DFT results

Within r2SCAN, a neutral missing nitrogen atom (site 3 of 5) in Nb5WCN5 (Cm, No. 8) (supercell size: 36 atoms) is found to have a D(E) averaged from about 0.4 eV below to about 0.4 eV above EF of 0.241 states/eV per atom.

Within PBEsol, substitutional zinc on the copper site in SrCu4As2 (P4_2/mnm, No. 136) (1/16 substitution) is found to have a D(E) averaged from about 0.4 eV below to about 0.4 eV above EF of 0.262 states/eV per atom.

Within PBEsol, a neutral Pt-on-Si antisite (site 2 of 3) in La2Pt3SnSi4 (P-4m2) (30-atom cell) is found to have a D(E) averaged from about 0.4 eV below to about 0.4 eV above EF of 0.338 states/eV per atom.

Co4Ga3Ge (R3, No. 146) was studied in r2SCAN, where its D(E) averaged from about 0.4 eV below to about 0.4 eV above EF equals 0.656 states/eV per atom, its spin polarisation in the vicinity of the Fermi level equals -53.51 % and its largest local magnetic moment (spin contribution) equals 0.995 μ_B.

Substitutional phosphorus on the tellurium site (4-fold site) in Pt4AgTe8 (I-4m2, No. 119) (1/16 substitution) was studied in HSE06, where its D(E) averaged from about 0.4 eV below to about 0.4 eV above EF equals 0.239 states/eV per atom.

Substitutional chromium on the molybdenum site (site 1 of 2) in ZrV3Mo2N6 (P3m1, No. 156) (doped with 25% chromium) was studied in mBEEF, where its D(E) averaged from about 0.4 eV below to about 0.4 eV above EF equals 0.542 states/eV per atom.

Within r²SCAN+rVV10, AsS2 (P-3m1, No. 164) is found to have a D(E) averaged from about 0.4 eV below to about 0.4 eV above EF of 0.425 states/eV per atom.

Within PBEsol, substitutional tin on the gallium site in L12 Fe3Ga (1/8 substitution) is found to have a D(E) averaged from about 0.4 eV below to about 0.4 eV above EF of 0.646 states/eV per atom, a spin polarisation in the vicinity of the Fermi level of -23.26 %, a net spin magnetic moment per cell of 55.01 μ_B and a largest local magnetic moment (spin contribution) of 2.364 μ_B.